{"formula": "gaseous Mg(O2CH)⁻", "case": "singlet, anion of: (formato)magnesium", "xc": "ωB97X-D3(BJ)", "shortest central atom–ligand distance d(Mg–O) [angstrom]": 2.255, "max. central atom-ligand distance d(Mg-O) [angstrom]": 2.261, "θ(O–Mg–O) [deg]": 59}
{"formula": "gaseous Mg(thd)2⁻", "case": "doublet, anion of: bis(2,2,6,6-tetramethyl-3,5-heptanedionato)magnesium", "xc": "ωB97X-D3(BJ)", "shortest central atom–ligand distance d(Mg–O) [angstrom]": 1.900, "max. central atom-ligand distance d(Mg-O) [angstrom]": 2.001, "minimum O-Mg-O angle [deg]": 88, "θ_max(O–Mg–O) [deg]": 117}
{"formula": "gaseous Mg(acac)2(NCMe)", "case": "NCMe: acetonitrile, acac: acetylacetonato", "xc": "PBE0-D3(BJ)", "shortest center-to-ligand Mg-O distance [angstrom]": 1.976, "longest magnesium-oxygen distance from centre to ligand [angstrom]": 2.002, "distance from the central Mg to the ligand N atom [angstrom]": 2.198, "IAO partial charge of the central Mg atom [e]": 1.64, "q(Mg) of the central atom from Bader analysis [e]": 1.78}